DFT results

rutile TiO$_2$ codoped with 1 P_Ti and 1 N_O per 8 f.u. (most stable configuration found, cell and ions fully relaxed, P1 symmetry, ideal rutile axes (a ≤ b)) was studied in DFT (LDA) (remark: not checked against measurements; undoped rutile TiO2 comes out much too soft; includes local shifts around the defects), where its average Ti polar off-centering along a equals 0.008 angstrom, its mean Ti polar displacement ⟨u$_b$⟩ equals 0.020 angstrom and its avg. Ti polar shift ∥ c equals 0.025 angstrom.
Within DFT (LDA), a (100) superlattice of rutile TiO2 and HfO2 (3 and 3 cation planes in turn, stress-free, space group P2, the ideal rutile cell's axes) (remark: not checked against measurements; undoped rutile TiO2 comes out much too soft) is found to have an average Ti polar off-centering along a of 0.000 angstrom, a mean Ti polar displacement ⟨u$_b$⟩ of 0.000 angstrom and an avg. Ti polar shift ∥ c of 0.190 angstrom.